First-principles data

Crystal	Space group	Case	Functional	Remark	Result
Ga3AsTe3	Cm	(001) surface	RPBE	relaxed again to a volume 10% larger than its try's	RPBE adsorption energy of H 0.03 eV
Pt3Te2	R32	(10-11) face	RPBE	-	RPBE adsorption energy of H -0.03 eV; RPBE adsorption energy of S 0.241 eV; RPBE adsorption energy difference E_ads(H) − E_ads(S) -0.27 eV
SmAuGe	P6_3mc	(10-12) face	RPBE	-	RPBE adsorption energy of H -0.50 eV
Ta3C	C2/m	slab: large	RPBE	-	RPBE adsorption energy of H -1.23 eV; RPBE adsorption energy of N -2.58 eV; RPBE adsorption energy difference E_ads(H) − E_ads(N) 1.35 eV